DFT results

We ran r2SCAN+rVV10 on the reaction Si-CH3 + H2 → Si-H + CH4 of one molecule with one Si-CH3 bond in porous organosilica glass (SiCOH) with Me/Si = 2/3 (simulation cell: Si27C18O45H54) (reactant complex at a single typical site: bond length 1.84 Å, Si under attack with 3 O and 1 C neighbors, departing C with 3 H and 1 Si neighbors at 111°, 111° and 112° to the bond) (remark: the glass is a bond-switching model) and found that its Si···C separation of the attacked centre and the leaving atom is 1.84 Å, its distance of the molecule's attacking hydrogen atom from the attacked silicon atom is 5.47 Å, its distance between the molecule's attacking and transferred hydrogen atoms is 0.74 Å and its C(leaving)–H(transferred) distance is 4.26 Å.

We ran r²SCAN on an O atom (bonded to 1 In, 1 Ga and 1 Zn; 3.20 Å from the defect) at interstitial H (charge -1; as H on metal; nearest metals Zn at 1.7 Å, In at 2.1 Å, Zn at 2.9 Å, In at 2.9 Å and Ga at 3.3 Å) in amorphous InGaZnO4 of low density (4.75 g/cm³) (remark: not checked against measurements; a learned potential made the glass; usually not the lowest form at this charge; without the cell's charged background, about 0.2 eV higher per unit of positive charge; with the core hole its sign may differ) and found that its O 1s XPS binding energy shift (initial-state approximation) referenced to the mean of all O sites in the defect-free film is 0.34 eV and its initial-state O 1s core-level binding energy shift relative to the same atom in the defect-free structure is -0.11 eV.

We ran DD-PBE0 on HSE06 geometries on Y on Al's site in α-Al2O3 (space group R-3c) (charge +1, spin 1/2, about C1 symmetry, nucleus: Al with 6 O at 1.84 to 1.98 Å, 1.88 Å from the atom with the most spin) (remark: the isotropic part lacks core polarization) and found that its ²⁷Al isotropic hyperfine coupling constant is -18.5 MHz and its axial part b of the aluminum-27 hyperfine interaction (A∥ = A_iso + 2b) is 0.95 MHz.

We ran r2SCAN+rVV10 on an isolated slab with 5 metal-atom layers built from bulk P21/c HfO2 in the (111) orientation (substitutional NH on O sites, 2 per side per 49 Å² cell) (remark: not checked against measurements) and found that its tensile surface stress along the 7.26 Å in-plane lattice vector (compression negative) is 4.18 N/m, its surface stress f⊥ (perpendicular to the 7.26 Å cell edge, positive for tension) is 1.92 N/m and its abs. shear surface stress (along the 7.26 Å cell axis) is 1.51 N/m.

We ran r2SCAN + spin-orbit coupling + Boltzmann transport with a constant mean free path on Al3 Ni1 Y1 (space group Pnma, orthorhombic) (DFT-r2SCAN optimised structure, b0 < a0 < c0) (remark: the same calculation in r2SCAN missed its lab check; so anisotropic that a polycrystal's value can lie far from the mean) and found that its Hall carrier concentration nH at 295 K (from the magnitude of the mean RH) is 2.17 ×10²² cm⁻³ and its carrier Hall mobility normalised to a mean free path of 1 nm at 295 K is 1.49 cm²/(V s).

We ran r2SCAN+rVV10 with PBEsol's Born charges and ε∞ on anatase TiO2 with 1 Si for Ti in 8 formula units ((001) film at -2% biaxial strain, space group P-42m, the ideal anatase cell's axes a ≤ b, single domain at 0 K and fixed strain) (remark: this method missed its lab check; its symmetry isn't settled) and found that its lowest principal value of the static dielectric constant κ is 25.6, its second-largest eigenvalue of the total (electronic + ionic) dielectric tensor is 31.8 and its ε_static (largest eigenvalue) is 31.8.

When the gas-phase dissociation Rh(thd)(CO)2 → Rh(thd)(CO) + CO (thd: 2,2,6,6-tetramethyl-3,5-heptanedionato) is calculated with B2GP-PLYP-D3(BJ)//ωB97X-D3(BJ) (remark: not checked against measurements), the D_0 is 2.44 eV.

When a Ga atom (bonded to 4 O; 3.06 Å from the defect) (the lower in coupling of 2 such) at interstitial H (charge +1; as a hydroxyl; nearest metals Ga at 2.4 Å, Ga at 2.4 Å, Zn at 2.4 Å, Ga at 2.7 Å and Zn at 2.8 Å) in amorphous In-Ga-Zn oxide (In:Ga:Zn = 1:2:1) is calculated with HSE06 on r2SCAN geometries (remark: such values missed their lab check; a learned potential made the glass), the ⁷¹Ga quadrupolar coupling constant C_Q is 12.1 MHz.

We ran r²SCAN on N1 Ta1 (space group P-6m2, hexagonal) (WC-type phase, hydrostatically compressed to 4 GPa, then sheared along [1-100] on (0001), other stresses kept at their preload values, stress and strain measured from the preloaded state) and found that its strain enthalpy at 1.4% shear strain is 1.7 meV/atom, its strain enthalpy at 3.5% shear strain is 10.6 meV/atom, its strain enthalpy at 7% shear strain is 41.7 meV/atom, its strain enthalpy at 10.5% shear strain is 91.2 meV/atom, its strain enthalpy at 14% shear strain is 154.5 meV/atom and its strain enthalpy at 16.1% shear strain is 195.5 meV/atom.

When wurtzite-type AlN with lithium substituted on 4.17% and hafnium on 8.33% of the cation sites (zero external stress, random alloy modelled by one Al42Hf4Li2N48 SQS) is calculated with r2SCAN+rVV10 (remark: this method missed its lab check), the in-plane optical dielectric constant (perpendicular to c) is 4.47 and the ε∞,∥ is 4.70.

We ran DD-PBE0 on HSE06 geometries on a rhenium substitutional (Re_Si) in c-Si (charge 0, spin 1/2, about D2d symmetry, nucleus: Si with 4 Si at 2.35 to 2.36 Å, 4.51 Å from the atom with the most spin, mean of 8 alike) (remark: a mean over unlike nuclei or directions; the isotropic part lacks core polarization) and found that its A_iso(²⁹Si) is 1.00 MHz and its ²⁹Si anisotropic HFCC A_aniso (A∥ = A_iso + 2A_aniso) is -0.27 MHz.

When an ordered monolayer of the alkyne C12H5F17 (R-C≡CH → RCC* + ½ H2, R = 1H,1H,2H,2H-perfluorodecyl) on unmodified tungsten (110) (areal density 3.54 nm⁻², 1-molecule supercell) is calculated with rev-vdW-DF2, the number of tail bonds in the gauche conformation is 0 per cell, the average number of bonds anchoring the adsorbate to the surface is 6 per molecule and the average C(molecule)–W(surface) bond distance is 2.21 Å.

When Ge-Ge oxidation in Ge(SiH3)2(OH)-GeH3 (SiGe model cluster) by H2O2(aq) (etchant conc. 1 M, single-step oxidation, 3 added explicit H₂O) is calculated with r2SCAN-D4/SMD//B3LYP-D4 (remark: this method missed its lab check; B3LYP-D4 and ωB97M-V disagree, so the saddle may be misplaced; ωB97M-V's barriers for Ge and SiGe are far above those from measured etch rates), the Δ‡G at 25 °C (greatest increase from the reactants or any preceding local minimum) is 92.2 kJ mol⁻¹ and the log10 of the per-bond transition state theory rate in s⁻¹ at 25 °C in 1 M etchant is -3.4.

We ran transition-state theory on optB88-vdW//r2SCAN+rVV10 on the reaction O-H* + Ru(EtCp)2 → O-Ru(EtCp)* + EtCpH (Ru(EtCp)2 = bis(ethylcyclopentadienyl)ruthenium) at a full inhibitor layer of acetylacetone (enol) (bound by Hacac + OH* → C5H7O2* + H2O; 3.1 per nm²), less one molecule per cell, on a-Ta2O5 slab with 4.7 surface OH per nm² (in-plane cell area 1.27 nm², pressure of the gas 10 Pa) (remark: not checked against measurements; a lower path may exist; one patch of a glass that a learned potential made; the slab has a lower form; with estimated vibrations) and found that its Arrhenius Ea of the reaction from the adsorbed state at 250 °C is 2.29 eV, its log10 k_fwd (k_fwd in s⁻¹, adsorbed reactant) at 250 °C is -10.1, its log10(k_−1/s⁻¹) for the reverse step at 250 °C is 1.9 and its log10 of the reaction probability at 250 °C is -16.2.

We ran RPBE on rescaled r2SCAN cells on non-crystalline Ni55W45 (spin-unpolarized) (remark: not checked against measurements; a learned potential made the glass) and found that its mass density is 14.12 g/cm^3.

We ran r2SCAN+rVV10 on the reaction Ru(dmbd)(CO)3 → Ru(dmbd)(CO)2* + CO* (Ru(dmbd)(CO)3 = tricarbonyl(2,3-dimethylbutadiene)ruthenium) at a full inhibitor layer of pyridine (bound by pyridine → C5H4N* + ½ H2; 4.5 per nm²), less one molecule per cell, on TiN(100) (clean surface) (in-plane cell area 1.78 nm²) (remark: not checked against measurements; its electronic state is in doubt) and found that its activation energy from the adsorbed state is 1.55 eV.